KBa4Bi3O (I4/mcm) / r2SCAN+rVV10 / crystallographic density D_x 6.06 g/cm^3 / energy relative to the most stable decomposition products -35 meV atom⁻¹ / cohesive energy per atom 3.75 eV per atom
rhombohedral BO6Sb3 (R3, #146) / r2SCAN+rVV10 / crystallographic density D_x 4.79 g/cm^3 / energy relative to the most stable decomposition products 110 meV atom⁻¹ / cohesive energy per atom 4.81 eV per atom
AgI (Cmcm) / r2SCAN+rVV10 / crystallographic density D_x 6.85 g/cm^3 / cohesive energy per atom 2.57 eV per atom; vs measured: AgI (iodyrite, hexagonal, P63mc): density = 5.684 g/cm³ (298 K, X-ray cell volume); AgI (phase not stated): cohesive energy = 2.3 eV per atom
tetragonal AuBaTl3 (I4mm, #107) / PBEsol / crystallographic density D_x 10.78 g/cm^3 / density of states at the Fermi level 0.52 per eV per atom
trigonal Br4Ca3Te (P-3m1, #164) / r2SCAN+D3 / crystallographic density D_x 3.64 g/cm^3 / energy relative to the most stable decomposition products 6 meV atom⁻¹
monoclinic BLiO4Zn2 (Pc, #7) / r²SCAN / crystallographic density D_x 4.72 g/cm^3 / energy relative to the most stable decomposition products 23 meV atom⁻¹ / cohesive energy per atom 4.84 eV per atom
orthorhombic BeF3Rb (Cmc2_1, #36) / r²SCAN / crystallographic density D_x 3.13 g/cm^3 / energy relative to the most stable decomposition products -1 meV atom⁻¹ / cohesive energy per atom 4.81 eV per atom
trigonal AcBIn2Ru2 (P3, #143) / r²SCAN / crystallographic density D_x 8.48 g/cm^3 / energy relative to the most stable decomposition products 227 meV atom⁻¹ / cohesive energy per atom 4.75 eV per atom / density of states at the Fermi level 0.70 per eV per atom